First-principles data

bcc Ra(100) on top of scheelite-type CaZnF4(001); r²SCAN+rVV10 (remark: this method failed a lab check: work of separation); interfacial work of separation: 0.65 J/m2
Pnma CaSnO3(001) on Pm-3m BaSnO3(110); r²SCAN+rVV10 with HSE06 band edges (remark: this method missed its lab check); VBO (CaSnO3 − BaSnO3): -0.03 eV; CBO (CaSnO3 − BaSnO3): 1.60 eV
hexagonal Co(0001) on top of fcc Pt(111); r²SCAN+rVV10; interfacial work of separation: 4.54 J/m2; minimum atom–atom distance between film and substrate: 2.44 Å; contact potential difference Φ(Co) − Φ(Pt): -0.63 eV
SiO2(001) [I-42d]/cubic BaTe(100) heterointerface; r²SCAN+rVV10 with HSE06 band edges; VBO (SiO2 − BaTe): -4.04 eV; CBO (SiO2 − BaTe): 1.74 eV